Simulation summary

[HSE06 + SOC] AgBSe2 [C2/c], electrons: Seebeck coefficient at 900 K and a carrier concentration of 1e+18 cm⁻³ = -710 μV/K, Seebeck coefficient at 900 K and a carrier concentration of 1e+19 cm⁻³ = -512 μV/K, Seebeck coefficient at 900 K and a carrier concentration of 1e+20 cm⁻³ = -317 μV/K, Seebeck coefficient at 900 K and a carrier concentration of 1e+21 cm⁻³ = -141 μV/K
[DFT (r2SCAN)] Rb₂PtF₆ [No. 164]: single-axis rms displacement u_rms (Rb, 0 K) = 0.051 angstrom, single-axis rms displacement u_rms (Pt, 0 K) = 0.034 angstrom, single-axis rms displacement u_rms (F, 0 K) = 0.069 angstrom